Within r2SCAN+rVV10, hexagonal tungsten disulfide [P6_3/mmc] (2H structure, tensile strain applied along [10-10], other strain components free to relax) is found to have a stored elastic energy at 1% elongation of 1.3 meV per atom, a stored elastic energy at 2.5% elongation of 8.1 meV per atom, a stored elastic energy at 5% elongation of 30.7 meV per atom, a stored elastic energy at 7.5% elongation of 65.6 meV per atom, a stored elastic energy at 10% elongation of 110.7 meV per atom and a stored elastic energy at 12.5% elongation of 164.2 meV per atom. Within r2SCAN meta-GGA, hexagonal molybdenum disilicide [P6_222] (C40 structure, uniaxial tension along [0001], all other stress components relaxed) (remark: treated as a metal, though r2SCAN gives it a small gap) is found to have a stored elastic energy at 1% elongation of 1.6 meV per atom, a stored elastic energy at 2.5% elongation of 9.3 meV per atom, a stored elastic energy at 5% elongation of 34.4 meV per atom, a stored elastic energy at 7.5% elongation of 71.8 meV per atom, a stored elastic energy at 10% elongation of 118.6 meV per atom and a stored elastic energy at 12.5% elongation of 172.2 meV per atom. cubic boron arsenide [F-43m] (compression ∥ [100], all other σ_ij = 0) was studied in r2SCAN meta-GGA, where its stored elastic energy at 12% strain in compression equals 157.0 meV per atom, its stored elastic energy at 14% strain in compression equals 209.3 meV per atom, its stored elastic energy at 16% strain in compression equals 266.5 meV per atom, its stored elastic energy at 18% strain in compression equals 328.1 meV per atom, its stored elastic energy at 20% strain in compression equals 393.0 meV per atom and its stored elastic energy at 22% strain in compression equals 460.9 meV per atom. TiAl [P4/mmm] (L10 structure, in shear on (110) along [1-10], other stresses relaxed) was studied in r2SCAN meta-GGA (remark: run without spin, though a magnetic state lies lower at the highest stress), where its strain energy at 1.4% shear strain equals 0.5 meV per atom, its strain energy at 3.5% shear strain equals 3.0 meV per atom, its strain energy at 7% shear strain equals 11.2 meV per atom, its strain energy at 10.5% shear strain equals 24.6 meV per atom, its strain energy at 14% shear strain equals 43.4 meV per atom and its strain energy at 17.5% shear strain equals 67.0 meV per atom. An ordered alloy formed by replacing 1 out of every 8 P atoms with C in indium phosphide [F-43m] (In8P7C (F-43m), uncharged cell, pure shear stress on (111) along [11-2], other stresses zero) was studied in r2SCAN meta-GGA, where its strain energy at 38.5% shear strain equals 179.7 meV per atom. cubic cobalt monosilicide [P2_13] (B20 structure, shear strain on (001) in the [110] direction, with all other stresses relaxed) was studied in r2SCAN meta-GGA, where its strain energy at 21% shear strain equals 173.5 meV per atom and its strain energy at 24.5% shear strain equals 226.9 meV per atom. hexagonal silicon carbide [P6_3mc] (6H structure, (0001)[1-100] shear strain applied, other strain components free to relax) was studied in r2SCAN meta-GGA, where its strain energy at 1.4% shear strain equals 1.1 meV per atom, its strain energy at 3.5% shear strain equals 6.9 meV per atom, its strain energy at 7% shear strain equals 27.4 meV per atom, its strain energy at 10.5% shear strain equals 60.9 meV per atom, its strain energy at 14% shear strain equals 106.3 meV per atom and its strain energy at 17.5% shear strain equals 162.3 meV per atom. Within r2SCAN meta-GGA, hexagonal hafnium diboride [P6/mmm] (AlB2 structure, under uniaxial tensile stress along [0001]) is found to have a stored elastic energy at 30% elongation of 702.1 meV per atom, a stored elastic energy at 32.5% elongation of 787.4 meV per atom, a stored elastic energy at 35% elongation of 872.3 meV per atom, a stored elastic energy at 37.5% elongation of 956.1 meV per atom and a stored elastic energy at 40% elongation of 1038.3 meV per atom.